First-principles data

Ti-V-Pd compound Ti2V4Pd3 (Fmm2) by HSEsol (remark: doubtful: it includes the strain energy of another functional's geometry) -> energy relative to the composition-weighted average of Ti2Pd and V2Pd in their I4/mmm forms 32.61 meV/atom